Simulation summary

Calculations on Ta2Pt3S8 (Pbam) with r²SCAN, on the structure from r²SCAN yield an optical relative permittivity at the r²SCAN level of 10.28.